Calculated properties

the Ir2V2Ge7Si2 (101) surface in Imm2, orthorhombic was studied in DFT (r2SCAN) (remark: may be polar), where its surface energy per unit area equals 1.43 J/m².
MoNbN in P4/nmm, tetragonal was studied in DFT (r2SCAN), where its magnetic moment per atom equals 0.00 μB/atom.